Simulation summary

Compound	Case	Functional	Remark	Energy difference between the polarities (polarized up minus down) [J/m²]
shorted FeCAP made of (001)-oriented Pca21 HfO2 and (111)-oriented, titanium-terminated TiN electrodes	8 cation planes thick, rock-salt TiN strained to fit the film, abrupt single-domain model, polarization counted from cubic fluorite, with 1 O removed for each outermost cation at its top interface	PBEsol on r2SCAN+rVV10 geometries	not checked against measurements; an energy is sensitive to spin	-0.11
shorted metal-ferroelectric-metal structure of Pca2_1 Hf0.5Zr0.5O2(001) with Mo(110) as top and bottom electrodes	8 cation planes thick, ordered alloy, bcc Mo strained to fit the film, abrupt single-domain model, polarization counted from cubic fluorite, with Mo in place of all the outermost cations and 1 O added for each outermost cation at its top interface	spin-polarized r2SCAN+rVV10 on geometries relaxed without spin	not checked against measurements; an energy is sensitive to spin	-1.03
shorted metal-ferroelectric-metal structure of Pca2_1 ZrO2(001) with Mo(110) as top and bottom electrodes	8 cation planes thick, bcc Mo strained to fit the film, abrupt single-domain model, polarization counted from cubic fluorite, with 1 O added for each outermost cation at its top interface	PBEsol with a finer k-mesh on r2SCAN+rVV10 geometries	not checked against measurements; an energy is sensitive to the k-mesh	-0.30
a shorted capacitor of wurtzite Al0.67Sc0.33N (0001) on Mo(110) and under Ru(0001)	8 cation planes thick, ordered alloy with zigzag chains of the rarer cation, bcc Mo and hcp Ru strained to fit the film, abrupt single-domain model	r2SCAN+rVV10	not checked against measurements; an energy is sensitive to the k-mesh	-0.58